Simulation summary

| crystal | system | method | remark | direct multiphonon capture cross-section at 300 K (hole capture at charge -1) [cm²] |
|---|---|---|---|---|
| 4H-SiC | complex of a fluorine interstitial defect and a silicon antisite on the carbon site, hexagonal C site, spin moment 1 μB in charge state 0 and 0 μB in charge state -1 | DD-r²SCAN + one-dimensional multiphonon theory with HSE06 coupling | one charge is never the lowest (negative U); from an extrapolated curve; other routes probably dominate; such values missed their lab check badly, and real capture can be far faster | 1.9e-15 |